## CoFeNi3(11-20) (No. 160), 6.1 Å slab
PET-OMat-S (machine-learned potential) results
surface energy σ: 2.40 J m⁻²

## Br5Cs2ITi(100) (No. 107), 7.7 Å slab
PET-MAD-S 1.6 (machine-learned potential) results
surface energy σ: 0.10 J m⁻²